Calculated properties

Crystal, Case, Method, Result
3-atom indium cluster supported on hydroxylated α-Al2O3(0001) bearing 15.3 bridging OH per square nanometre, minimum-energy piled-up or vertical arrangement, r²SCAN+rVV10, "minimum In–In distance within the cluster 2.83 Å; closest contact with a surface O atom 2.43 Å; cluster net charge from Bader analysis 0.08 e; m_s of the cluster (Hirshfeld, net) 0.8 μ_B; adhesion energy relative to the free cluster frozen in its supported geometry (positive = bound) 1.36 eV"
"a 4-atom In cluster on bare θ-TaN(0001), ending in Ta", lowest flat-lying form, PBEsol, "minimum In–In distance within the cluster 2.92 Å; closest contact with a surface Ta atom 2.85 Å; cluster net charge from Bader analysis -0.24 e; m_s of the cluster (Hirshfeld, net) 0.0 μ_B; adhesion energy relative to the free cluster frozen in its supported geometry (positive = bound) 10.15 eV"
In_3 cluster on the clean TiN(100) surface, minimum-energy piled-up or vertical arrangement, r²SCAN+rVV10, "minimum In–In distance within the cluster 2.89 Å; closest contact with a surface N atom 2.29 Å; cluster net charge from Bader analysis -0.07 e; m_s of the cluster (Hirshfeld, net) 0.0 μ_B; adhesion energy relative to the free cluster frozen in its supported geometry (positive = bound) 3.17 eV"
In_5 adsorbed on F-covered α-cristobalite SiO2(101) (4.9 F/nm²), minimum-energy piled-up or vertical arrangement, r²SCAN+rVV10, "minimum In–In distance within the cluster 2.81 Å; closest contact with a surface F atom 3.02 Å; cluster net charge from Bader analysis 0.15 e; m_s of the cluster (Hirshfeld, net) 1.0 μ_B; adhesion energy relative to the free cluster frozen in its supported geometry (positive = bound) 0.53 eV"
"indium cluster containing 4 atoms, supported on copper(111)", most stable flat-lying geometry, r²SCAN+rVV10, "minimum In–In distance within the cluster 3.03 Å; closest contact with a surface Cu atom 2.60 Å; cluster net charge from Bader analysis 0.92 e; m_s of the cluster (Hirshfeld, net) 0.0 μ_B; adhesion energy relative to the free cluster frozen in its supported geometry (positive = bound) 6.99 eV"
"3-atom In cluster on Ru(0001), with a full layer of H in fcc hollows", most stable flat-lying geometry, r²SCAN+rVV10, "minimum In–In distance within the cluster 3.34 Å; closest contact with a surface H atom 2.27 Å; cluster net charge from Bader analysis 1.28 e; m_s of the cluster (Hirshfeld, net) 0.0 μ_B; adhesion energy relative to the free cluster frozen in its supported geometry (positive = bound) 5.03 eV"
a 4-atom In cluster on Ta(110), lowest heaped or upright form, r²SCAN+rVV10, "minimum In–In distance within the cluster 2.82 Å; closest contact with a surface Ta atom 2.82 Å; cluster net charge from Bader analysis -0.38 e; m_s of the cluster (Hirshfeld, net) 0.0 μ_B; adhesion energy relative to the free cluster frozen in its supported geometry (positive = bound) 8.26 eV"
In_5 cluster on monolayer MoS2, minimum-energy piled-up or vertical arrangement, r²SCAN+rVV10, "minimum In–In distance within the cluster 2.86 Å; closest contact with a surface S atom 2.80 Å; cluster net charge from Bader analysis 0.88 e; m_s of the cluster (Hirshfeld, net) 0.5 μ_B; adhesion energy relative to the free cluster frozen in its supported geometry (positive = bound) 1.97 eV"